Q: What does r2SCAN give for Co6Zn2CN (No. 123)?
A: The shear modulus of elasticity is 102 GPa and the Young's modulus E is 265 GPa.

Task: estimate the r2SCAN result for Ca2CuGa3 (Cm).
Answer: shear modulus of elasticity 38 GPa and Young's modulus E 95 GPa

Q: What does PBEsol give for trititanium pentaoxide (No. 12)?
A: The shear modulus of elasticity is 82 GPa and the Young's modulus E is 214 GPa.

Task: estimate the r2SCAN+rVV10 result for TbBiO2Cl2 (No. 129).
Answer: shear modulus of elasticity 38 GPa and Young's modulus E 98 GPa

Task: estimate the r2SCAN result for SrIn2As2 (No. 194).
Answer: shear modulus of elasticity 33 GPa and Young's modulus E 81 GPa

Q: What does r2SCAN give for CuGeAsSe (No. 31)?
A: The shear modulus of elasticity is 34 GPa and the Young's modulus E is 87 GPa.

Task: estimate the r2SCAN result for SrPtSn (Pnma).
Answer: shear modulus of elasticity 31 GPa and Young's modulus E 82 GPa

Task: estimate the r2SCAN+rVV10 result for YMg4Pd (No. 63).
Answer: shear modulus of elasticity 22 GPa and Young's modulus E 57 GPa

Q: What does r2SCAN give for Sr2Mg(BO3)2 (No. 12)?
A: The shear modulus of elasticity is 55 GPa and the Young's modulus E is 142 GPa.

Q: What does r2SCAN+rVV10 give for ordered RbSe0.5S0.5 (No. 157)?
A: The shear modulus of elasticity is 8 GPa and the Young's modulus E is 21 GPa.

Q: What does r2SCAN give for Fe5Co6Ga (Immm)?
A: The shear modulus of elasticity is 117 GPa and the Young's modulus E is 295 GPa.

Q: What does r2SCAN give for KBaNi4P4 (No. 65)?
A: The shear modulus of elasticity is 36 GPa and the Young's modulus E is 92 GPa.